r²SCAN on HSE06 geometries predicts that a H interstitial defect neighboring a missing O atom (H$_{\mathrm{i}}$–V$_{\mathrm{O}}$) in theta-alumina (charge 0, spin 1/2, on the O site with 3 Al at a mean 1.79 Å, about Cs symmetry, nucleus: O with 4 Al at 1.80 to 1.99 Å, 1.8 Å from the atom with the most spin, mean of 2 alike) (remark: this charge is never the stable one) has a quadrupole coupling eQVzz/h of ¹⁷O of -0.76 MHz and a net spin on the atom (in its Voronoi cell) of 0.041 electrons. r²SCAN on HSE06 geometries gives S on O's site next to interstitial F in α-quartz SiO2 (space group P3221) (charge 0, spin 1/2, about C1 symmetry, nucleus: O with 2 Si at 1.61 Å, 3.26 Å from the atom with the most spin) a quadrupole coupling eQVzz/h of ¹⁷O of -5.24 MHz and a net spin on the atom (in its Voronoi cell) of 0.009 electrons. r²SCAN on HSE06 geometries predicts that Sc replacing Mg (Sc$_{\mathrm{Mg}}$) in magnesium oxide (MgO) (charge 0, spin 1/2, about D4h symmetry, nucleus: O with 6 Mg at 2.10 to 2.11 Å, 3.64 Å from the atom with the most spin, mean of 8 alike) (remark: a mean over unlike nuclei or directions; another electronic state than HSE06's; not a gapped ground state in this method) has a quadrupole coupling eQVzz/h of ¹⁷O of 0.09 MHz and a net spin on the atom (in its Voronoi cell) of 0.002 electrons. r²SCAN on HSE06 geometries gives Ga on In's site next to N on O's site in bixbyite In2O3 (space group Ia-3) (charge 0, spin 1/2, on the In site with 6 O at a mean 2.19 Å, about C1 symmetry, nucleus: O with 4 In at 2.15 to 2.22 Å, 2.88 Å from the atom with the most spin) a quadrupole coupling eQVzz/h of ¹⁷O of 1.04 MHz and a net spin on the atom (in its Voronoi cell) of 0.033 electrons.